DFT results

We ran rev-vdW-DF2 on rhombohedral Se (R-3) and found that its relative energy vs. the C2/c polymorph is -54.67 meV per atom. When tetragonal SrO2 (P42/mnm) is calculated with LDA, the relative energy vs. the C2/c polymorph is 84.56 meV per atom.